Calculated properties

Formula  Space group  Case  Method  Result  expt.
scheelite-type KO$_4$Tc  I4$_1$/a  +1.6% biaxial strain in the (001) plane  GGA-PBEsol  calculated E$_g$^dir 3.443 eV  -
β-AgAlO$_2$  -  +0.5% biaxial strain in the (001) plane  HSE06 hybrid DFT  calculated E$_g$^dir 2.651 eV; 50th-percentile optical transition energy 10.01 eV  -
Ir$_4$P$_4$SSe$_3$  R3  -  HLE16  calculated E$_g$^dir 1.832 eV  -
FIK  I4/mmm  -  PBE0  calculated E$_g$^dir 3.110 eV  -
AsS$_3$Sn  R$\bar{3}$  -  TPSSh  calculated E$_g$^dir 1.574 eV  -
Bi$_2$Li$_2$Th  P$\bar{3}$m1  -  HSE12+SOC  calculated E$_g$^dir 0.830 eV  -
Cs$_4$Mg$_2$SiSn  Amm2  -  GW (G₀W₀@r2SCAN)  calculated E$_g$^dir 0.960 eV  -
Sr3Al3Si2NbO14  P321  -  HSE06 hybrid DFT  calculated E$_g$^dir 5.681 eV  -
Bi$_2$ClS$_4$Y  C2/m  -  vdW-DF-cx  calculated E$_g$^dir 1.651 eV  -
Al$_2$BaO$_6$Ti  P4/mmm  -  GW (G₀W₀@r2SCAN)  calculated E$_g$^dir 1.625 eV  -
Ag2BiPO6  C2/m  -  M06-SX  calculated E$_g$^dir 2.203 eV  -
HfSe$_4$Sn  P$\bar{3}$m1  +1% biaxial strain in the (0001) plane  PBE0  calculated E$_g$^dir 2.497 eV  -
InS$_6$Y$_3$  Cmc2$_1$  -  Hartree-Fock  calculated E$_g$^dir 9.555 eV  -
AgCuAlInTe4  I-4  -  HSE06 hybrid DFT  calculated E$_g$^dir 1.015 eV  -
CuAu-ordered CuInS$_2$  P$\bar{4}$m2  +1.6% biaxial strain in the (001) plane, other dimensions held  GW (G₀W₀@HSE06)  calculated E$_g$^dir 0.904 eV; 50th-percentile optical transition energy 5.392 eV  unstrained CuInS2 (chalcopyrite, I-42d): band gap = 1.53 eV
HgMg$_3$Se$_8$Zn$_4$  P3m1  -  GLLB-SC  calculated E$_g$^dir 1.399 eV  -